First-principles data

Compound & Symmetry & Theory & Debye temperature from elastic constants [K] & measured \\
\hline
Y$_2$ScAlO$_6$ & R$\bar{3}$ & DFT (PBEsol) & 583.8 & - \\
gamma′-AlNi$_3$ & - & EAM (force field) & 457.4 & Debye temperature = 360 K (X-ray diffraction) \\
Ru$_4$Cu$_3$Ag & R$\bar{3}$m & PET-OMAD-S (machine-learned potential) & 371.9 & - \\
Sb$_3$Al$_3$P$_2$As$_4$ & Cm & MACE-MPA-0 (machine-learned potential) & 247.2 & - \\
Zn$_2$Cd$_6$S$_3$Se$_5$ & Cm & PET-OMat-S (machine-learned potential) & 211.2 & - \\
Al$_2$SbAs & P$\bar{4}$m2 & PBE+D3(BJ) & 323.6 & - \\
ScGaP2O8 & P-4 & SevenNet-l3i5 (machine-learned potential) & 307.6 & - \\
InScGaAlO$_6$ & R3 & MACE-MPA-0 (machine-learned potential) & 590.1 & - \\
Ti$_2$PdNiSi$_2$ & Pmc2$_1$ & MACE-MPA-0 (machine-learned potential) & 491.1 & - \\
MgCdO$_2$ & P4/mmm & DFT (PBEsol) & 506.0 & - \\
BaSrHf2O6 & Amm2 & DFT (PBEsol) & 473.1 & - \\
In$_3$GaSb$_4$ & Amm2 & MACE-MPA-0 (machine-learned potential) & 191.1 & - \\